Calculated properties

compound, space group, case, functional, remark, result
tetragonal MnCo₇, #123, +1% (001) biaxial strain, MEAM (force field), -, strain energy 0.703 meV atom⁻¹; mean biaxial stress (tension positive) 1.056 GPa
monoclinic Ti₃CrCN₃, #8, -, PBEsol, -, net magnetization 0.2 μ_B/atom
rhombohedral Mn₂CoPdSb₂, #160, -, PBEsol, -, net magnetization 1.2 μ_B/atom
orthorhombic WTiO₄, #65, uniaxially strained by +4.5% along [100], PBE, -, distance from tungsten to the furthest atom in its first coordination sphere 2.026 Å; mean transverse normal strain -0.783 %
tetragonal TlFeGaF₆, #102, -, r2SCAN, -, net magnetization 0.4 μ_B/atom
orthorhombic LiMg₁₄Ga, #38, -, revPBE, -, DOS near E_F (about ±0.4 eV) 0.372 states/eV per atom
zinc-blende aluminum monophosphide, -, +1.6% (001) biaxial strain, PBE+D3(BJ), -, average electron effective mass 0.34 mₑ
trigonal Nb₃VC₂N₂, #156, -, PBE, -, calculated E_gap 0.0 eV
hexagonal CrNb₃C₂N₂, #187, -, LDA, not the ground state, net magnetization 0.2 μ_B/atom
rhombohedral InGaO₃, #148, -1.2% (0001) biaxial strain, PBEsol, -, (0001) out-of-plane strain 1.081 %
trigonal Y₂GaAsN₄, #156, external pressure of 3 GPa, PBE, -, DOS near E_F (about ±0.2 eV) 0.076 states/eV per atom
NiCu2Zn, P4/mmm, +1.6% biaxial strain in the (001) plane, r2SCAN, -, DOS near E_F (about ±0.2 eV) 0.264 states/eV per atom; ⟨v_F⟩ 7.151 10⁵ m/s
trigonal VSnTe₄, #156, "AFM, alternating (0001) planes", LDA, -, DOS near E_F (about ±0.4 eV) 0.775 states/eV per atom; maximum spin magnetic moment on a single atom 1.623 μB
rhombohedral CdZnSi₂O₆, #146, -, r2SCAN, doubtful: it includes the strain energy of another functional's geometry, formation energy -2.3 eV atom⁻¹
orthorhombic ordered Sn₀.₁Ge₀.₉, #44, external pressure of 4 GPa, GFN1-xTB (tight binding), -, cell volume per atom 24 Å³/atom
cubic spinel cadmium indium oxide, -, -, HSE06@PBE, -, calculated E_gap 2.3 eV